Calculated properties

| crystal | symmetry | case | theory | remark | result |
|---|---|---|---|---|---|
| N3 Ta4 | I4/mmm | silver hopping between interstitial positions, vacancy-ordered B1 superstructure | r²SCAN | not checked against measurements; the ideal crystal is unstable in this method | migration barrier within the (001) plane 4.19 eV; upper bound on the migration barrier for three-dimensional diffusion 4.66 eV; solution energy at the highest saddle point, relative to bulk Ag 11.20 eV |
| TiSi2 (titanium disilicide) | Fddd | antimony diffusion by exchange with a vacancy, substituting for Si, as a complex with a vacant Si site, axes ordered a < b < c | r²SCAN | - | Bader charge on Sb at the saddle point -0.58 e; local magnetic moment on Sb in the transition state 0 Bohr magnetons; relaxation volume at the saddle point 13.0 Å^3; shortest Sb-Ti interatomic distance at the saddle point 2.62 angstrom; shortest Sb-Si interatomic distance at the saddle point 2.67 angstrom |